Simulation summary

HSE06 gives Cs8 Cu16 Mo1 Se32 V7 (space group No. 1) a calculated band gap of 1.05 eV.